Simulation summary

F on O's site in amorphous InGaZnO4 (cooled at 3 K/ps), at an O site originally bonded to Ga at 1.84 Å, In at 2.06 Å, In at 2.12 Å
functional: HSE06 (relaxed in HSE06)
remark: a learned potential made the glass; not checked against measurements; one site in one model
Fermi level, counted upwards from the conduction band minimum, at which the ion takes two electrons and parts into a neutral O vacancy and a distant ion (charge +1): 0.62 eV

F_O defect in a-In-Ga-Zn-O with a cation ratio of In:Ga:Zn = 1:3:6, O site originally coordinated by Ga (1.84 Å) and three Zn (1.99, 2.01 and 2.07 Å)
functional: DFT (r2SCAN)
remark: a learned potential made the glass; not checked against measurements; one site in one model
Fermi level, counted upwards from the conduction band minimum, at which the ion takes two electrons and parts into a neutral O vacancy and a distant ion (charge +1): 0.69 eV

Cl_O defect in a-In-Ga-Zn-O with a cation ratio of In:Ga:Zn = 3:1:1, average over sites
functional: DFT (r2SCAN)
remark: a learned potential made the glass; not checked against measurements; some of the neutral vacancies are shallow in r2SCAN, and may ionise in a larger cell
Fermi level, counted upwards from the conduction band minimum, at which the ion takes two electrons and parts into a neutral O vacancy and a distant ion (charge +1): 0.96 eV